dangling bond of O3≡Si• type near the SiO2/Si0.75Ge0.25(110) interface (Si0.75Ge0.25 strained to Si), 4.3 Å into the amorphous SiO2 from interface 2, total charge 0, reaction: Si-F + H2O → Si-OH + HF
functional: RPBE
remark: one path at one site in one model; not checked against measurements
energy of the initial state relative to the neutral passivated site alone and H2O in the gas: 0.96 eV
energy of the transition state relative to the neutral passivated site alone and H2O in the gas: 2.18 eV
energy of the final state relative to the neutral passivated site alone and H2O in the gas: 1.47 eV

a Ga dangling bond (backed by three N) near the interface of SiO2 on the polar faces of GaN, 0.7 Å into the GaN from interface 1, the Ga face, (0001), of GaN against SiO2, total charge 0, reaction: among the atoms of Ga-F + H2O, a step that breaks Ga-F, Ga-O and Ga-O and forms Ga-O, Ga-O and Ga-F
functional: r²SCAN
remark: one path at one site in one model; not checked against measurements
energy of the initial state relative to the neutral passivated site alone and H2O in the gas: -0.18 eV
energy of the final state relative to the neutral passivated site alone and H2O in the gas: -1.64 eV